We ran r2SCAN on cubic ordered V$_{3}$Ga$_{0.5}$Al$_{0.5}$ (Pm$\bar{3}$) and found that its principal component of the electric field gradient at the vanadium site is -1.82 ×10²¹ V/m², its quadrupole asymmetry parameter for vanadium is 0.68, its magnitude of the V quadrupole coupling constant is 2.29 MHz, its highest-frequency V NQR line is 0.467 MHz, its principal component of the electric field gradient at the gallium site is 0.76 ×10²¹ V/m² and its quadrupole asymmetry parameter for gallium is 0.00.